Computed values

SnIrLa [P-62m] by DFT-r2SCAN => modulus of rigidity (G) 39.8 GPa, Poisson's ratio 0.34, volumetric mass density 10.8 g cm⁻³, inverse volume compressibility 112 GPa, Ranganathan–Ostoja-Starzewski anisotropy index 0.23, B/G 2.82
AlInS2 [C2/m] by r2SCAN+rVV10 => modulus of rigidity (G) 19.9 GPa, E-modulus 49.4 GPa, Poisson's ratio 0.24, volumetric mass density 3.44 g cm⁻³, inverse volume compressibility 29.7 GPa, Ranganathan–Ostoja-Starzewski anisotropy index 1.6
Al2PtPdBa [P4/nmm] by DFT-r2SCAN => modulus of rigidity (G) 18.1 GPa, E-modulus 50.7 GPa, Poisson's ratio 0.40, volumetric mass density 7.75 g cm⁻³, inverse volume compressibility 83.4 GPa, Ranganathan–Ostoja-Starzewski anisotropy index 2.1
Al2Fe2CaB [P4/mmm] by DFT-r2SCAN => modulus of rigidity (G) 73.3 GPa, E-modulus 173 GPa, Poisson's ratio 0.18, volumetric mass density 3.97 g cm⁻³, inverse volume compressibility 89.4 GPa, Ranganathan–Ostoja-Starzewski anisotropy index 0.34